Calculated properties

monoclinic Au2Ag3 (#12), neutral v(Au), silver-rich, 30 atoms/cell | DFT-PBEsol | formation energy: 0.91 eV